Compound, Space group, Theory, Result
La₂NiIr₃Sn₄ intermetallic, "P4̄m2, tetragonal", r²SCAN, "electrons per atom (filled shells, La 5d) 2.1; band centre from the Fermi level (filled shells, La 5d) -2.42 eV; electrons per atom (filled shells, La 4f) 0.2; band centre from the Fermi level (filled shells, La 4f) -1.66 eV; electrons per atom (filled shells, Ni 3d) 8.9; band centre from the Fermi level (filled shells, Ni 3d) -1.93 eV"
KAgO, I4/mmm, r²SCAN, "electrons per atom (filled shells, K 3p) 5.9; band centre from the valence band top (filled shells, K 3p) -12.86 eV; electrons per atom (filled shells, Ag 4d) 9.6; band centre from the valence band top (filled shells, Ag 4d) -3.27 eV; electrons per atom (filled shells, O 2p) 5.2; band centre from the valence band top (filled shells, O 2p) -2.05 eV"